{"compound": "bare Rh(111)", "system": "surface Rh atom (bonded to 9 Rh, and to N of the adsorbate; 0.3 Å above the adsorbate-free surface's top heavy atom; one of 2 alike) beside intact adsorbed Ta(NMe2)5, coverage 1.01 per nm²", "method": "RPBE ΔSCF on r2SCAN+rVV10 geometries", "remark": "its lab check passed, but had no case like this; at best metastable, as a reacted form is lower", "rhodium 3d5/2 electron binding energy below the Fermi level after calibration against a single experimental peak [eV]": 307.03, "XPS chemical shift of Rh 3d5/2 from the substrate component [eV]": -0.19}